DFT results

LaAu2Sn (P63/mmc, #194) by r2SCAN (remark: metallic, and in good metals electrons carry most of the heat) → ratio of bulk modulus to shear modulus 3.41, longitudinal sound velocity 3.25 km s⁻¹, shear sound velocity 1.49 km s⁻¹, average speed of sound 1.68 km s⁻¹, characteristic Debye temperature Θ 173 K, minimal lattice thermal conductivity (k_min) 0.41 W/(m·K)